First-principles data

Task: estimate the r²SCAN+rVV10 result for Ruddlesden-Popper Sr5Ti4O13 ((001) film clamped to the lattice of SrMoO3, space group Cmc21) (remark: not checked against measurements).
Answer: Ti effective coordination number 5.7, maximum Ti displacement from the ideal position 0.13 Å and maximum O displacement from the ideal position 0.09 Å

Q: What does optB88-vdW//rev-vdW-DF2 give for the reaction Ni(EtCp)2(g) + 4 SiH3Cl(g) → NiSi2(s) + 2 cyclo[C(CCH2)CHCHCHCH](g) + 2 SiCl2(g) + 9 H2(g) (remark: this method missed its lab check, putting depositions too far uphill)?
A: The ZPE-uncorrected reaction energy (electronic energies only) is 6.65 eV, the reaction free energy at 200 °C with each gas at 1 bar is 0.78 eV, the reaction free energy at 300 °C with each gas at 1 bar is -0.22 eV and the reaction free energy at 400 °C with each gas at 1 bar is -1.24 eV.

Q: What does DFT (r2SCAN) give for Al guest atoms at the symmetric (10-13)[1-210] tilt boundary of hcp Ru (occupying Ru lattice sites, 4.5 solutes per nm²)?
A: The min. Al-Ru interatomic distance, d_min is 2.50 Å, the d_min(Al-Al) is 2.70 Å, the Bader charge on the aluminum solute is 1.95 e and the additional expansion perpendicular to the boundary plane vs. the clean boundary is -0.02 Å.

Task: estimate the DD-PBE0 on r²SCAN geometries result for an isolated La atom dissolved in a-SiOₓ of composition x = 1.5 (defect charge +2, E_F at mid-gap, mean over cells (lowest-energy site in each)) (remark: not checked against measurements; the glass is a bond-switching model; the glass settled further in some cells).
Answer: formation energy with μ_La set to the energy of an isolated La atom -2.91 eV

Task: estimate the harmonic transition-state theory on rev-vdW-DF2 result for the reaction Si2H6* → 2 SiH3* on Ni/Si-terminated NiSi(111) precovered with 2.6 Si per nm² (surface cell area 1.16 nm²) (remark: this method missed its lab check on clean surfaces' barriers).
Answer: log10(k_1/s⁻¹), forward step, T = 200 °C 3.6, log10(k_1/s⁻¹), forward step, T = 300 °C 4.7, log10(k_1/s⁻¹), forward step, T = 400 °C 5.5, log10 of the reverse rate coefficient in s⁻¹ per surface site at 300 °C, for unit coverages of the reacting species -3.6 and log10 of the reactive sticking coefficient at 300 °C -7.2

Q: What does PBE0-D3(BJ)//ωB97X-D3(BJ) give for the gas-phase dissociative electron attachment e⁻ + IrCp(C2Me2)(CO) → IrCp(CO)⁻ + MeC≡CMe (C2Me2: 2-butyne) (remark: not checked against measurements)?
A: The thermochemical threshold at 0 K is 1.06 eV.

Q: What does rev-vdW-DF2 give for the band of the torsion of OH bonded to Si (mixed with the motion of the slab's own bonds; 6 modes per cell) on OH-functionalized Si(111) surface with one group bonded to each top-layer Si (cell area 1.2 nm²) (remark: an idealized termination)?
A: The intensity-weighted mean harmonic frequency is 321 1/cm.

Q: What does transition-state theory on optB88-vdW//r²SCAN+rVV10 give for RuO4 adsorbed on a full inhibitor layer of thiophene (bound by thiophene → C4H3S* + ½ H2; 3.9 per nm²), less one molecule per cell, on clean TiN(100) (1.78 nm² supercell) (remark: not checked against measurements; its electronic state is in doubt; with estimated vibrations)?
A: The E_a(molecular desorption, 250 °C) in the Arrhenius rate law is 4.36 eV, the log10 of the rate coefficient for molecular desorption in s⁻¹ at 150 °C is -34.2, the log10 of the rate coefficient for molecular desorption in s⁻¹ at 250 °C is -24.3 and the log10 of the rate coefficient for molecular desorption in s⁻¹ at 350 °C is -17.5.

Q: What does PBE0-D3(BJ) give for the gas-phase reaction AuCl(C2H4) → AuCl + C2H4?
A: The initial-state Au-C bond length for the ligand that is lost is 2.140 Å, the Σ(Wiberg-Mayer bond orders) to the leaving ligand is 0.83, the QTAIM charge of the leaving ligand in the reactant is 0.16 e and the electronic dissociation energy to unrelaxed fragments is 230 kJ mol⁻¹.

Q: What does r²SCAN-D4//ωB97X-D3(BJ) give for the gas-phase dissociation AlMe2(OMe) → AlMe2 + OCH3 (remark: not checked against measurements)?
A: The bond dissociation energy at 0 K is 4.71 eV.

Q: What does B2GP-PLYP-D3(BJ)//ωB97X-D3(BJ) give for the gas-phase dissociative electron attachment e⁻ + SiMe3(iPr) → SiMe3⁻ + iPr (remark: not checked against measurements)?
A: The thermochemical threshold at 0 K is 2.77 eV.

Q: What does DFT (r2SCAN) give for a free-standing 1.29 nm thick (100) film of nickel monoaluminide [Pm-3m] (9-atomic-layer slab, Al termination on both surfaces, ordered F overlayer adsorbed on the upper one at a coverage of 6.1 atoms/nm², 300 K, current ∥ [010]) (remark: not checked against measurements)?
A: The ballistic Landauer conductance per unit width at μ − E_F = -0.2 eV is 15.4 G₀/nm, the ballistic Landauer conductance per unit width at μ − E_F = -0.1 eV is 15.1 G₀/nm, the ballistic Landauer conductance per unit width at μ − E_F = +0.1 eV is 15.3 G₀/nm and the ballistic Landauer conductance per unit width at μ − E_F = +0.2 eV is 14.0 G₀/nm.

Task: estimate the transition-state theory on r²SCAN+rVV10 result for the reaction Cl* + H* → HCl (ligand's removal by adsorbed hydrogen; following HCl → Cl* + H*) on clean (111) surface of Ir (1.02 nm² surface cell) (remark: not checked against measurements; the products lie above the transition state).
Answer: log10[k(100 °C)/s⁻¹] -2.9, log10[k(200 °C)/s⁻¹] 0.6, log10[k(300 °C)/s⁻¹] 2.9 and log10[k(400 °C)/s⁻¹] 4.4

Task: estimate the harmonic transition-state theory on rev-vdW-DF2 result for the reaction HI* → H* + I* on Si-terminated tetragonal WSi2(112) (remark: this method missed its lab check on barriers).
Answer: log10(k_1/s⁻¹), forward step, T = 200 °C 12.7, log10(k_1/s⁻¹), forward step, T = 300 °C 12.6, log10(k_1/s⁻¹), forward step, T = 400 °C 12.6, log10 of the reverse rate coefficient in s⁻¹ per surface site at 300 °C, for unit coverages of the reacting species -2.6 and log10 of the reactive sticking coefficient at 300 °C -0.1

Task: estimate the ωB97M-V without VV10//ωB97X-D3(BJ) result for gaseous PH2(OEt) (name: ethoxyphosphine) (remark: not checked against measurements).
Answer: isotropic static electronic polarizability 8.65 Å^3

Q: What does r²SCAN ΔSCF on r²SCAN+rVV10 geometries give for an S atom (bonded to 2 H, and to Mo of the surface) of intact adsorbed H2S on Mo(110) with one threefold-site O atom per two top-layer Mo atoms (2×1 periodicity) (at a coverage of 0.89/nm²) (remark: not checked against measurements; at best metastable, as a reacted form is lower)?
A: The work-function-corrected S 2p3/2 binding energy shift vs. S with 2 bonded H neighbours in H2S vapour (Φ of the adsorbate-free surface added) is -0.97 eV, the S 2p3/2 BE shift due to initial-state effects, relative to S with bonds to 2 H in H2S vapor, with the adsorbate-free surface's WF added is 2.31 eV and the core-hole screening part of ΔE_B(S 2p3/2) relative to S coordinated by 2 H in H2S(g), with the adsorbate-free work function Φ added is -3.28 eV.

Task: estimate the r²SCAN+rVV10 with HSE06 band edges result for germanium replacing hafnium in CdI2-type hafnium(IV) sulfide (remark: a charge may not be stable).
Answer: 0–0 transition energy for hole capture starting from charge state -1 1.11 eV, d_FC (hole capture, initial charge state -1) 0.35 eV, ⟨ħω⟩ (h⁺ capture, initial q = -1) 33 meV, lower limit on the Huang–Rhys factor for hole capture by a center of charge -1 10.8, ΔE_b (classical, nonradiative hole capture, q = -1) 0.40 eV and full width at half maximum of the emission band at room temperature for hole capture at charge -1 0.34 eV

Q: What does HSE06-D3//r²SCAN+rVV10 give for SiF4 adsorbed on fluorinated β-Ga2O3(010), with 2.9 terminal F and 8.7 bridging F per nm² (coverage 0.73 per nm², intact) (remark: not checked against measurements; the surface is metastable, as it has a lower form)?
A: The adsorbate binding energy E_b (more negative = stronger binding) is -0.61 eV.

Q: What does rev-vdW-DF2 give for the reaction AlH2F* → AlHF* + H* on Al/Ir-terminated IrAl(110) (remark: this method missed its lab check; a bond is so stretched that an adsorbate may be little more than its pieces)?
A: The barrier height from the adsorbed reactant to the transition state is 0.11 eV.

Q: What does RPBE on r²SCAN+rVV10 geometries give for one Ni atom on free-standing pristine monolayer 1H-WS2 (remark: not checked against measurements)?
A: The permeation barrier across the sheet, referenced to the landing site is 4.21 eV.

Q: What does harmonic transition-state theory on RPBE//rev-vdW-DF2 give for the loss of chlorine from SiCl2N(C(CH3)(NCH3))(CH3)* to yield SiClN(C(CH3)(NCH3))(CH3)* and Cl* on the Si-terminated (011) facet of IrSi (Miller indices for a unit cell with b < a < c)?
A: The log10(k_1/s⁻¹), forward step, T = 200 °C is 11.3, the log10(k_1/s⁻¹), forward step, T = 300 °C is 11.5, the log10(k_1/s⁻¹), forward step, T = 400 °C is 11.6 and the log10 of the reverse rate coefficient in s⁻¹ per surface site at 300 °C, for unit coverages of the reacting species is 3.3.

Task: estimate the ωB97M-V/C-PCM//B3LYP-D4 result for B-O bond breaking by HF(aq) in B2O3 modeled as a B(OH)2-OB(OH)2 cluster (associative attack at 1 molar etchant, with 3 more water molecules included explicitly) (remark: this method missed its lab check; the change with temperature is unreliable).
Answer: log10 of the per-bond transition state theory rate in s⁻¹ at 80 °C in 1 M etchant 3.8

Q: What does PBE0-D3(BJ)//ωB97X-D3(BJ) give for the gas-phase dissociative electron attachment e⁻ + Ta(NtBu)(NEtMe) → Ta(NEtMe)⁻ + NtBu (remark: not checked against measurements)?
A: The thermochemical threshold at 0 K is 5.55 eV.

Q: What does DFT (r2SCAN) give for an O atom (bonded to 1 In and 2 Ga; 2.62 Å from the defect) at interstitial H (charge -1; as a hydroxyl; nearest metals Zn at 2.5 Å, Ga at 2.6 Å, In at 2.8 Å, In at 2.9 Å and In at 3.0 Å) in amorphous indium gallium zinc oxide with an atomic ratio of In:Ga:Zn = 2:3:1 (remark: not checked against measurements; a learned potential made the glass; metals trap two of the electrons, and in HSE06 such forms are almost never as stable as charge +1; includes a lasting rearrangement of the glass; without the cell's charged background, about 0.2 eV higher per unit of positive charge; with the core hole its sign may differ)?
A: The initial-state chemical shift of the O 1s binding energy from its mean in the defect-free film is -0.12 eV and the O 1s binding energy shift in the initial-state approximation, relative to the same atom without the defect is -0.15 eV.

Task: estimate the RPBE result for Ru_5 cluster adsorbed on Ag(111) (lowest-energy geometry found, no chemical reaction with the support) (remark: the same calculation in r2SCAN+rVV10 missed its lab check; the program warned about an electronic state; its magnetic state differs between methods).
Answer: energy gain per atom on clustering of isolated adatoms (positive if clustering is favourable) 1.88 eV, E_(N−1) + E_1 − E_N (adsorbed clusters and isolated adatom) 2.31 eV, ΔE per atom relative to bulk metal 2.14 eV, cluster binding energy per atom with respect to atoms in vacuum (> 0 if bound) 3.83 eV and energy to split into supported clusters of 3 and 2 atoms 2.99 eV

Task: estimate the DD-r²SCAN result for a hydrogen interstitial defect in hafnium zirconate [Pc] (total spin moment of 1 μB in the 0 charge state and 0 μB in the -1 charge state) (remark: one charge is never the lowest (negative U)).
Answer: trap level E_t − E_v (0/-) 3.10 eV and trap depth E_c − E_t (0/-) 3.23 eV

Task: estimate the DFT-LDA result for polar orthorhombic (Pca21) ZrO2 with Sc on 6.25% of the cation sites and compensating vacancies on 1.56% of the O sites ((001) film at -3% biaxial strain, one quasi-random Zr30Sc2O63 cell) (remark: not checked against measurements).
Answer: one third of the trace of the static dielectric tensor at fixed strain 23.6, film k value (static, out-of-plane, fixed strain) 27.9, ε_∞ (mean) 5.46, κ along the long axis a (static, fixed strain) 19.4, b-axis static k value at fixed strain 23.6 and low-frequency dielectric constant along [001], the polar axis, at constant strain 27.9

Q: What does HSE06+rVV10 on r²SCAN+rVV10 geometries give for Cr adatom on free-standing O-doped 1H-MoS2 monolayer (one upper-face S replaced by O) (as adsorbed, incident from above, supercell with 81 atoms in the sheet)?
A: The absolute HOMO level on the vacuum scale, atom side is -4.27 eV and the lowest unoccupied eigenvalue aligned to the electrostatic vacuum potential on the atom's side is -3.92 eV.

Task: estimate the transition-state theory on rev-vdW-DF2//r²SCAN+rVV10 result for the reaction Ru(PhEt)(Et-chd·H)* + H2 → RuH(PhEt)* + Et-chd·H2 on Cu2O(100) with 5.6 bridging OH per nm² (a model of copper's native oxide), carrying the product of O-H* + Ru(PhEt)(Et-chd) → O-Ru(PhEt)(Et-chd·H)* (lateral cell area 1.43 nm², under 10 Pa of gas) (remark: not checked against measurements; a lower path may exist; a spin crossing wasn't calculated; an unconfirmed saddle; its electronic state is in doubt; the path was followed in a higher electronic state; the saddle may be that of another motion; with estimated vibrations).
Answer: log10(k/s⁻¹) from the adsorbed state at 250 °C 1.3

Task: estimate the DFT (r2SCAN) result for diffusion of the interstitial O along the Σ3 (112)[1-10] symmetric tilt grain boundary in CsCl-type RhAl (remark: not checked against measurements).
Answer: migration barrier E_m, [1-10] direction 1.44 eV, migration barrier E_m, [11-1] direction 1.86 eV, lowest activation energy for migration along the boundary minus that in the bulk 0.99 eV and migration barrier in the easiest direction minus the bulk's, plus the segregation energy -0.75 eV

Q: What does hybrid DFT (HSE06) give for interstitial hydrogen close to the interface of o-Hf0.5Zr0.5O2(100) with amorphous SiO2 (2.8 Å into the amorphous SiO2 from interface 2, bonded to 1 O at charge +1, bonded to 1 Si + 1 Zr at charge -1, Fermi level at the VBM of orthorhombic Hf0.5Zr0.5O2, against H2 molecules) (remark: one site in one model; its depth differs with its charge; not checked against measurements)?
A: The E_f (q = +1) is -2.82 eV and the E_f (q = -1) is 4.61 eV.

Task: estimate the HSE06 ΔSCF on r²SCAN geometries result for an In atom (with a share of the trapped electrons; neighbours O at 2.10, 2.25, 2.28 and 2.29 Å; nearest metal In at 2.78 Å; 4.9 Å from the defect) at interstitial H (charge -1; as a hydroxyl; nearest metals Zn at 2.5 Å, Ga at 2.5 Å, Zn at 2.5 Å, In at 2.6 Å and In at 2.8 Å) in amorphous indium gallium zinc oxide with an atomic ratio of In:Ga:Zn = 3:1:1 (remark: not checked against measurements; a learned potential made the glass; it may ionize in a larger cell; metals trap two of the electrons, and in HSE06 such forms are almost never as stable as charge +1; includes a lasting rearrangement of the glass; without the cell's charged background, about 0.2 eV higher per unit of positive charge).
Answer: In 3d core-level shift (CLS) from the mean In binding energy in the pristine film -0.29 eV